At the TASK level, tetragonal AlAuTa2 (space group No. 99) shows an electronic density of states near the Fermi level (within about 0.2 eV) of 0.448 states/eV per atom and an average Fermi velocity of 4.412 10⁵ m/s.
At the LDA level, rhombohedral BiAlO3 (space group R3c) shows a calculated electronic band gap of 2.77 eV.
At the HSE06 level, a Cu atom occupying a Fe lattice site (Cu_Fe) in tetragonal Pd6FeW (space group No. 123) (1 in every 4 substituted) (remark: doubtful: it includes the strain energy of another functional's geometry) shows a substitutional energy of -1.22 eV.
According to r2SCAN, substitutional Pd (Pd_Sb) in rhombohedral Sb (1 in every 32 substituted) has an electronic density of states near the Fermi level (within about 0.4 eV) of 0.289 states/eV per atom.